Simulation summary

According to HISS, V_O near the interfaces of SiO2 on the two polar faces of 4H-SiC (depth 0.9 Å from interface 1 into amorphous SiO2, 4H-SiC Si face (0001), site bonded to 2 Si) (remark: one site in one model; the same calculation in HSE06 missed its lab check) has an E(+2/0) − EV in terms of the 4H-SiC valence band edge of 0.67 eV.